First-principles data

Compound & Symmetry & Case & Functional & Remark & Formation energy [eV] \\
\hline
SnSiGe2 & P1 & neutral Si vacancy (site 3 of 3), 24-atom cell, from the pure elements & DFT (LDA) & doubtful & 1.1 \\
Al$_{4}$Ni$_{3}$Pt & P4/mmm, #123 & neutral Pt$_{\mathrm{Al}}$ defect (13-fold site), 32-atom cell, from the pure elements & DFT-PBEsol & - & 0.8 \\
tungsten mononitride & P6$_{3}$mc, #186 & neutral C$_{\mathrm{i}}$ defect, 36-atom cell, W-rich & DFT-r2SCAN & doubtful: it includes the strain energy of another functional's geometry & 1.5 \\
Al$_{6}$NbTa & C2/m, #12 & neutral V$_{\mathrm{Al}}$ defect (next to 8 Al, 1 Nb and 3 Ta), 24-atom cell, from the pure elements & DFT-r2SCAN & doubtful: it includes the strain energy of another functional's geometry & 3.0 \\
Cd3SSeTe & No. 156 & neutral Se interstitial, 24-atom cell, chemical potentials of the pure elements & DFT-PBE & doubtful: it includes the strain energy of another functional's geometry & 1.8 \\
Ge$_{5}$Si$_{3}$ & Pmm2, #25 & neutral V$_{\mathrm{Ge}}$ defect (site 2 of 4), under +0.75% of biaxial strain in the (100) plane ({110} on the underlying cubic axes), 32-atom cell, Ge-rich & optB88-vdW & doubtful: it includes the strain energy of another functional's geometry & 2.0 \\
2H-MoS2 & P63/mmc & neutral Mo interstitial, 24-atom cell, S-rich & PET-OMat-S (machine-learned potential) & doubtful: it includes the strain energy of another functional's geometry & 4.1 \\
β-yttrium disilicate & - & neutral Y$_{\mathrm{i}}$ defect, 33-atom cell, from the pure elements & r2SCAN+D3(BJ) & doubtful: it includes the strain energy of another functional's geometry & 3.4 \\
O$_{6}$Pb$_{2}$SnTi & P4mm, #99 & neutral Sn$_{\mathrm{Pb}}$ defect (12-fold site), 30-atom cell, from the pure elements & DFT-PBEsol & - & 0.2 \\
HgNa$_{2}$O$_{2}$ & I4/mmm, #139 & neutral F$_{\mathrm{i}}$ defect, 25-atom cell, from the pure elements & DFT-PBE & - & -1.9 \\
CrGeTe$_{3}$ & - & neutral V$_{\mathrm{Cr}}$ defect in a sheet, 30-atom cell, from the pure elements & DFT-PBEsol & - & 1.9 \\
In2O3 & Pbcn & neutral Li interstitial, 40-atom cell, O-rich & SevenNet-l3i5 (machine-learned potential) & - & 0.1 \\
rock-salt HfC & Fm-3m & neutral C vacancy, 32-atom cell, C-rich & DFT-r2SCAN & - & 1.7 \\
MgHfB4 & Pmmm & neutral H interstitial, 24-atom cell, from the pure elements & DFT-PBE & doubtful: it includes the strain energy of another functional's geometry & 1.2 \\
Hf$_{2}$NbO$_{8}$Zr & Amm2, #38 & neutral V$_{\mathrm{O}}$ defect (site 5 of 6), 24-atom cell, from the pure elements & DFT-PBEsol & - & 5.2 \\
ZrO2 & Pca21 & neutral O vacancy (4-fold site), 24-atom cell, O-rich & DFT-r2SCAN & doubtful: it includes the strain energy of another functional's geometry & 6.3 \\
cupric oxide & P4$_{2}$/mmc, #131 & neutral V$_{\mathrm{Cu}}$ defect, 32-atom cell, Cu-rich & PET-OMAD-S (machine-learned potential) & - & 1.4 \\
NNbTa & P31m, #157 & neutral N$_{\mathrm{i}}$ defect, 27-atom cell, from the pure elements & MACE-MPA-0 (machine-learned potential) & - & -1.6 \\
rhombohedral aluminum carbide & - & neutral V$_{\mathrm{C}}$ defect (6-fold site), under +1.5% of biaxial strain in the (0001) plane, 49-atom cell, Al-rich & DFT-PBEsol & - & 2.4 \\
MoSSe & P-6m2, #187 & neutral V$_{\mathrm{Mo}}$ defect (next to 6 Se), 24-atom cell, from the pure elements & PBE+D3(BJ) & - & 5.1 \\
Ge$_{3}$Si$_{5}$ & P3m1, #156 & neutral V$_{\mathrm{Ge}}$ defect (site 1 of 3), 32-atom cell, Ge-rich & DFT-PBEsol & - & 3.1 \\
SiSn & F-43m & neutral Sn vacancy, 32-atom cell, Si-rich & DFT-PBEsol & - & 3.8 \\
AlRe$_{2}$ & I4/mmm, #139 & neutral V$_{\mathrm{Al}}$ defect, 27-atom cell, Al-rich & DFT-PBE & doubtful: it includes the strain energy of another functional's geometry & 3.1 \\
GeO$_{8}$SiSn$_{2}$ & I-4, #82 & neutral Ge$_{\mathrm{Sn}}$ defect (4-fold site), 24-atom cell, from the pure elements & DFT-PBEsol & - & 1.1 \\
BaO$_{12}$Sb$_{4}$Sr & P2/m, #10 & neutral V$_{\mathrm{Sb}}$ defect (site 2 of 2), 36-atom cell, from the pure elements & DFT (LDA) & doubtful: it includes the strain energy of another functional's geometry & 13.3 \\
MoSi$_{8}$W$_{3}$ & Cmmm, #65 & neutral V$_{\mathrm{W}}$ defect (site 2 of 2), 36-atom cell, from the pure elements & vdW-DF-C09 & doubtful: it includes the strain energy of another functional's geometry & 3.3 \\
2H-PbI2 & P-3m1 & neutral I vacancy, under -3% of biaxial strain in the (0001) plane, 27-atom cell, Pb-rich & DFT (LDA) & doubtful: it includes the strain energy of another functional's geometry & 1.3 \\
As$_{3}$GaIn$_{3}$P & R3m, #160 & neutral V$_{\mathrm{P}}$ defect, 32-atom cell, from the pure elements & MACE-MPA-0+D3(BJ) (machine-learned potential) & - & 1.8 \\
C$_{3}$Hf$_{4}$N$_{3}$Nb$_{2}$ & Pm, #6 & neutral V$_{\mathrm{N}}$ defect (site 1 of 3), 24-atom cell, from the pure elements & DFT-PBE & doubtful: it includes the strain energy of another functional's geometry & 2.7 \\
Ga$_{3}$InS$_{4}$ & P3m1, #156 & neutral V$_{\mathrm{Ga}}$ defect (site 1 of 3), 32-atom cell, from the pure elements & r2SCAN+D4 & - & 3.7 \\
silicon & R-3m, #166 & neutral Cu$_{\mathrm{i}}$ defect, under -2% of biaxial strain in the (111) plane, 32-atom cell, from the pure elements & DFT-PBEsol & - & 1.3 \\
Pb$_{3}$S$_{2}$Se & I4/mmm, #139 & neutral V$_{\mathrm{Se}}$ defect, 30-atom cell, from the pure elements & PET-OMat-S (machine-learned potential) & - & 2.1 \\